Simulation summary

Within DFT (r2SCAN), Rb2GaTe3O12 (#166) is found to have a magnetic moment of 0.06 Bohr magnetons per atom.

Mn3Rh4Sb (#139) was studied in DFT (r2SCAN), where its average Mn Bader charge equals 0.84 e, its average Rh Bader charge equals -0.76 e and its average Sb Bader charge equals 0.51 e.

CoNi3Cu2 (#164) was studied in DFT (r2SCAN), where its 11 component of the elastic stiffness tensor in Voigt notation equals 337 GPa, its 12 component of the elastic stiffness tensor in Voigt notation equals 145 GPa, its 13 component of the elastic stiffness tensor in Voigt notation equals 111 GPa, its 33 component of the elastic stiffness tensor in Voigt notation equals 350 GPa, its 44 component of the elastic stiffness tensor in Voigt notation equals 67.7 GPa and its 14 component of the elastic stiffness tensor in Voigt notation equals 32.6 GPa.

Within DFT (r2SCAN), Sr2Pb2HoCu3O8 (#14) is found to have an average volume per atom of 14.3 Å3/atom.